{"compound": "C16 Zr2Ni", "space_group": "I4/mcm", "system": "neutral Zr vacancy, Zr-rich", "method": "r2SCAN meta-GGA", "remark": "ends as Ni on Zr's site beside a vacancy of Ni", "unrelaxed E_form [eV]": 3.28, "ΔM_tot [Bohr magnetons]": 0.0}
{"compound": "CoPdP", "space_group": "P4/nmm", "system": "neutral vacant Co site (Va_Co), Co-rich limit", "method": "r2SCAN meta-GGA", "unrelaxed E_form [eV]": 1.26, "ΔM_tot [Bohr magnetons]": 0.0}
{"compound": "CaAgP", "space_group": "P-62m", "system": "neutral vacant P site (Va_P), 1a site (0, 0, 0), P-rich conditions", "method": "r2SCAN meta-GGA", "unrelaxed E_form [eV]": 2.69, "ΔM_tot [Bohr magnetons]": 0.0}
{"compound": "Ca2Pd2Ga", "space_group": "C2/c", "system": "neutral vacant Ga site (Va_Ga), Ga-rich limit", "method": "r2SCAN meta-GGA", "unrelaxed E_form [eV]": 2.44, "ΔM_tot [Bohr magnetons]": 0.0}
{"compound": "Sr2Ti2Sb2OF2", "space_group": "I4/mmm", "system": "neutral vacant Sb site (Va_Sb), Sb-rich limit", "method": "r2SCAN meta-GGA", "unrelaxed E_form [eV]": 2.91, "ΔM_tot [Bohr magnetons]": 0.1}
{"compound": "Ag2V3TeS6", "space_group": "Pm", "system": "neutral vacant Te site (Va_Te), Te-rich limit", "method": "r2SCAN meta-GGA", "unrelaxed E_form [eV]": 1.08, "ΔM_tot [Bohr magnetons]": 0.1}
{"compound": "HfZr4N4", "space_group": "I4/m", "system": "neutral vacant Zr site (Va_Zr), Zr-rich limit", "method": "r2SCAN meta-GGA", "unrelaxed E_form [eV]": 4.14, "ΔM_tot [Bohr magnetons]": 0.0}
{"compound": "beta-Ta", "space_group": "P42/mnm", "system": "neutral single vacancy (Va_Ta), 8i, frac. coords. 0.07 0.74 0, μ_Ta at the Ta-rich limit", "method": "r2SCAN meta-GGA", "unrelaxed E_form [eV]": 3.85, "ΔM_tot [Bohr magnetons]": 0.0}
{"compound": "ZrIr3B4", "space_group": "P63/m", "system": "neutral B vacancy, site 2b at 0 0 0, B-rich", "method": "r2SCAN meta-GGA", "unrelaxed E_form [eV]": -0.05, "ΔM_tot [Bohr magnetons]": 0.0}
{"compound": "ZnSc4N2S", "space_group": "P-6m2", "system": "neutral Zn vacancy, Zn-rich", "method": "r2SCAN meta-GGA", "unrelaxed E_form [eV]": 1.29}
{"compound": "Ga3AlP4", "space_group": "I-42m", "system": "neutral vacant P site (Va_P), P-rich limit", "method": "r2SCAN meta-GGA", "unrelaxed E_form [eV]": 4.42, "ΔM_tot [Bohr magnetons]": 1}
{"compound": "LiBC", "space_group": "P63/mmc", "system": "neutral vacant C site (Va_C), C-rich limit", "method": "r2SCAN meta-GGA", "unrelaxed E_form [eV]": 4.72, "ΔM_tot [Bohr magnetons]": 0.0}
{"compound": "HgCd2Se3", "space_group": "Cc", "system": "neutral vacant Hg site (Va_Hg), Hg-rich limit", "method": "r2SCAN+rVV10", "unrelaxed E_form [eV]": 2.94, "ΔM_tot [Bohr magnetons]": 0.0}
{"compound": "SiP2O7", "space_group": "P63/m", "system": "neutral vacant O site (Va_O), Wyckoff 2c, x = 1/3, y = 2/3, z = 0.25, O-rich growth", "method": "r2SCAN meta-GGA", "unrelaxed E_form [eV]": 5.73, "ΔM_tot [Bohr magnetons]": 0.0}
{"compound": "yavapaiite-type BaHf(PO4)2", "system": "neutral vacant O site (Va_O), 4i, frac. coords. 0.31 0 0.9, μ_O at the O-rich limit", "method": "r2SCAN meta-GGA", "unrelaxed E_form [eV]": 5.01, "ΔM_tot [Bohr magnetons]": 0.0}
{"compound": "Ca2V2O7", "space_group": "C2/m", "system": "neutral vacant O site (Va_O), 4i, frac. coords. 0.39 0 0.71, μ_O at the O-rich limit", "method": "r2SCAN meta-GGA", "unrelaxed E_form [eV]": 5.71}
{"compound": "Pm2Ni3OsGe4", "space_group": "P-4m2", "system": "neutral vacant Os site (Va_Os), Os-rich limit", "method": "r2SCAN meta-GGA", "unrelaxed E_form [eV]": 0.83, "change in the non-4f part of the net moment [Bohr magnetons]": 0.0}
{"compound": "BaBiO3", "space_group": "Pm-3m", "system": "neutral vacant O site (Va_O), O-rich limit", "method": "r2SCAN meta-GGA", "remark": "Another defect let the crystal relax to a form that is 4 meV per atom lower, so the crystal may be unstable, though in a metal so small a gain may come from the sampling of k-points", "unrelaxed E_form [eV]": 2.38}
{"compound": "Ba6Fe25S27", "space_group": "P-4m2", "system": "neutral vacant Ba site (Va_Ba), Wyckoff 2e, x = 0, y = 0, z = 0.2, barium-rich growth conditions", "method": "r2SCAN meta-GGA", "unrelaxed E_form [eV]": 3.87, "ΔM_tot [Bohr magnetons]": -2}
{"compound": "Zr4NiP", "space_group": "P4/mcc", "system": "neutral Ni vacancy, Ni-rich", "method": "r2SCAN meta-GGA", "unrelaxed E_form [eV]": 2.14, "ΔM_tot [Bohr magnetons]": 0.0}
{"compound": "TiAu2", "space_group": "I4/mmm", "system": "neutral vacant Au site (Va_Au), Au-rich limit", "method": "r2SCAN meta-GGA", "unrelaxed E_form [eV]": 1.77, "ΔM_tot [Bohr magnetons]": 0.2}
{"compound": "In6S7", "space_group": "P21/m", "system": "neutral In vacancy, site 2e at 0.47 0.25 0.78, In-rich", "method": "r2SCAN meta-GGA", "unrelaxed E_form [eV]": 0.51}
{"compound": "ScF3", "space_group": "Pm-3m", "system": "neutral vacant Sc site (Va_Sc), Sc-rich limit", "method": "r2SCAN meta-GGA", "unrelaxed E_form [eV]": 21.80, "ΔM_tot [Bohr magnetons]": 1}
{"compound": "BaCaGa4O8", "space_group": "Imm2", "system": "neutral Ba vacancy, Ba-rich", "method": "r2SCAN meta-GGA", "unrelaxed E_form [eV]": 11.68, "ΔM_tot [Bohr magnetons]": 2}